Simulation summary

HSE06 run on RbBaScSi3O9 (P21/c), K on Ba's site (remark: further charges may be stable) finished: (0/-1) thermodynamic transition level above the valence band edge = 0.63 eV, (0/-1) thermodynamic transition level below the conduction band edge = 5.87 eV